Computed values

wurtzite CdSe (P63mc), -1.5% biaxial strain in the (11-20) plane by DFT (r2SCAN) => energy relative to the unstrained structure 2.971 meV/atom, direction-averaged in-plane stress σ_ip (positive for tension) -0.967 GPa
NiAs-type scandium monotelluride, uniaxially strained by -2% along [1-100] by DFT (LDA) (remark: doubtful) => energy relative to the unstrained structure 2.383 meV/atom